Simulation summary

crystal; case; theory; remark; IR intensity per cell from the dynamic dipole normal to the surface [km/mol]
α-cristobalite SiO2(101) with 4.9 single silanols per nm²; band of the O-H stretch of hydrogen-bonded OH bonded to Hf and Si (one mode per cell) at the reacting site before the step O-HfCl3* + tBuOH → O-HfCl2(OtBu)* + HCl (earlier: HfCl4 binds at O-H and loses Cl as HCl), 1.6 nm² cell; rev-vdW-DF2; not checked against measurements; 1.0
otherwise H-saturated Si(111) surface; band of the bend of SiH bonded to three Si (2 modes per cell) at the reacting site after the step Si2H6(g) → Si2H5* + H* (at two neighbouring top atoms (bare Si and bare Si)), 1.2 nm² cell; DFT (PBEsol); "not checked against measurements; the product may have lower forms"; 0.2